Calculated properties

## rhombohedral Sb2SSe2 [R3m, rhombohedral]
r²SCAN+D3(BJ) results
electron effective mass m*: 0.22 mₑ